rev-vdW-DF2 predicts that the band of the scissor of NH2 bonded to N and Ru (one mode per cell) at the reacting site after the step O-Ru(EtCp)* + N2H4 → O-Ru(NHNH2)* + EtCpH (earlier: Ru(EtCp)(dmpd) binds at O-H and loses dmpd as Hdmpd; dmpd = 2,4-dimethylpentadienyl) on low-cristobalite SiO<sub>2</sub>(101) (single-silanol coverage: 4.9 nm⁻²) (1.6 nm² cell) (remark: such values missed their lab check in r2SCAN+rVV10; the product may have lower forms) has a harmonic frequency of 1576 cm-1.